Simulation summary

According to HSE06 hybrid DFT, murdochite-type Ni6MnO8 (space group Fm-3m) has a computed minimum direct energy gap of 3.67 eV.